DFT results

Task: estimate the DFT-HSE06 result for Na3CrF6 (space group P21/c).
Answer: sizes of the largest moments within atomic spheres (Cr) 2.43 μB

Q: What does DFT-r2SCAN give for the 193Ir Mössbauer spectrum of CoNiIr (space group #44)?
A: The isomer shift against Ir metal (Ir) is 0.80 mm/s.

Q: What does r2SCAN shifted to the HSE06 gap give for Ba5Ta2O10 (space group Cmc21)?
A: The refractive index at 589 nm (along a) is 1.99, the refractive index at 589 nm (along b) is 2.01 and the refractive index at 589 nm (along c) is 2.01.

Task: estimate the r2SCAN shifted to the HSE06 gap result for antimony trifluoride (space group #19).
Answer: refractive index at long wavelengths 1.67, electronic permittivity 2.77, refractive index at 589 nm 1.69, birefringence at long wavelengths 0.054, birefringence at 589 nm 0.062 and Abbe number 36
In experiments on SbF3 (Ama2), the refractive index is 1.667 (at 589 nm, greatest principal value).

Task: estimate the DFT-r2SCAN result for HfTi₄Nb₂ (space group #166).
Answer: volume 18.4 Å³ per atom

Q: What does DFT-r2SCAN give for ScAu₃Zn₂ (space group #164)?
A: The absorption of a small sphere in water (400 to 700 nm) is 22 μm²/μm³ and the absorption of a small sphere in water (700 to 1350 nm) is 2.9 μm²/μm³.

Q: What does DFT-r2SCAN give for In₂GeTe₄ (space group #82)?
A: The r2SCAN gap without the coupling is 0.77 eV.

Task: estimate the r2SCAN+rVV10 shifted to the HSE06 gap result for C2H6Se2 (space group Fdd2).
Answer: onset of direct absorption at 1 per μm 3.06 eV, calculated onset above band gap 0.00 eV, onset of direct absorption at 10 per μm 3.41 eV, direct absorption at 589 nm 0.00 per μm and efficiency of an ideal solar cell 0.5 μm thick by direct absorption 4.0 %

Q: What does DFT-r2SCAN give for Rh₃PdSn₄ (space group #6)?
A: The volume is 18.9 Å³ per atom.

Task: estimate the r2SCAN+rVV10 result for La4SiPTe2 (space group P2/m).
Answer: mean Bader charge (La) 1.59 e, mean Bader charge (Si) -1.91 e, mean Bader charge (P) -1.82 e and mean Bader charge (Te) -1.32 e

Q: What does DFT-r2SCAN give for La₂Ni₅Zn₂ (space group #166)?
A: The absorption of a small sphere in water (400 to 700 nm) is 16 μm²/μm³ and the absorption of a small sphere in water (700 to 1350 nm) is 4.1 μm²/μm³.

Task: estimate the DFT-r2SCAN result for BaZn₃In₂O₇ (space group #186).
Answer: hole mass (in the ab plane) 1.9 m_e and hole mass (along c) 44 m_e

Q: What does DFT-r2SCAN give for Pd₂AgAs (space group #63)?
A: The interband ε2 (3 eV) is 12 and the interband ε2 (5 eV) is 6.8.

Q: What does DFT-r2SCAN give for Ca₂Rh₄ZnSn₃ (space group #115)?
A: The field gradient Vzz (Ca) is 0.48 ×10²¹ V/m², the field gradient's asymmetry (Ca) is 0.47, the quadrupole coupling size (Ca) is 0.474 MHz, the highest NQR line (Ca) is 0.099 MHz, the field gradient Vzz (Zn) is 1.64 ×10²¹ V/m² and the field gradient's asymmetry (Zn) is 0.00.

Task: estimate the DFT-r2SCAN result for Tl2(PF6)Cl (space group R-3m).
Answer: nearest neighbours (P–F) 1.62 Å, nearest neighbours (Tl–F) 3.02 Å and nearest neighbours (Tl–Cl) 3.34 Å

Task: estimate the DFT-r2SCAN result for Zr₆VBi₂ (space group #189).
Answer: volume 22.9 Å³ per atom

Q: What does DFT-r2SCAN give for Ca₄Zn₃Ga (space group #166)?
A: The absorption of a small sphere in water (400 to 700 nm) is 28 μm²/μm³ and the absorption of a small sphere in water (700 to 1350 nm) is 7.8 μm²/μm³.

Task: estimate the r2SCAN+rVV10 result for BiCuS2 (space group R-3m).
Answer: field gradient Vzz (Bi) 3.55 ×10²¹ V/m², field gradient's asymmetry (Bi) 0.00, quadrupole coupling size (Bi) 36.2 MHz, highest NQR line (Bi) 6.04 MHz, field gradient Vzz (Cu) -9.35 ×10²¹ V/m² and field gradient's asymmetry (Cu) 0.00

Task: estimate the r2SCAN shifted to the HSE06 gap result for PbPt(SO4)2 (space group C2/m).
Answer: refractive index at 589 nm (nearly perpendicular to the bc plane) 1.76, refractive index at 589 nm (along b) 1.83 and refractive index at 589 nm (at 6° from c) 1.87

Task: estimate the DFT-r2SCAN result for Sc2NiPt (space group Amm2).
Answer: resistivity times mean free path along worst axis 21.0 ×10⁻¹⁶ Ω m²

Task: estimate the DFT-r2SCAN result for Fr₂Tl₂Pb (space group #15).
Answer: formation energy -0.20 eV per atom

Task: estimate the DFT-r2SCAN result for GdHTe (space group P-6m2).
Answer: formation energy -1.33 eV per atom

Q: What does DFT-r2SCAN give for LaSiB (space group P-6m2)?
A: The formation energy is -0.63 eV per atom.

Task: estimate the DFT-r2SCAN result for V2RuRh3 (space group P2/m).
Answer: resistivity times mean free path along worst axis 19.1 ×10⁻¹⁶ Ω m²